crystal, space group, theory, DOS at the Fermi level [per eV per atom]
Ca2MgIr3Ge4, P-4m2, r2SCAN, 0.53
Pd5GeP, P4/mmm, r2SCAN, 0.41
LaPd2InGa2, P-3m1, r2SCAN, 0.57
Nb3MoRu, Cmcm, r2SCAN, 0.43
Y6ZnSi2, Immm, r2SCAN, 0.54
La4FeZn, C2/c, r2SCAN, 0.95
Sr2AgGa7, P-4m2, r2SCAN, 0.26
La4Ir2Se, R-3m, r2SCAN+rVV10, 0.31
Cu2NiSn, Pmmn, r2SCAN, 0.39
HfRh2Al5, I4/mmm, r2SCAN, 0.48
WFe2Ir, I-4m2, r2SCAN, 0.72
YbBe2Si2, P4/nmm, r2SCAN, 0.21
hexagonal close-packed platinum, -, r2SCAN, 1.56
NdCrAsO, P4/nmm, r2SCAN, 0.45
SrPt5Al2, Immm, r2SCAN, 0.29
Y4P2Se, R-3m, r2SCAN+rVV10, 0.38
ZrRhPdAl, F-43m, r2SCAN, 0.65
Y2Nb4In3C3, C2/c, r2SCAN, 0.44
Ni15PdAl4, P4/mmm, r2SCAN, 0.63
Zr2RhAu3, P4mm, r2SCAN, 0.52
Y2MgFeC, P4/mmm, r2SCAN, 0.70
SrPd4Bi12, Im-3, r2SCAN+rVV10, 0.52
La5RhTe4, I4/mmm, r2SCAN+rVV10, 0.56
VNi3Ir, Cm, r2SCAN, 1.06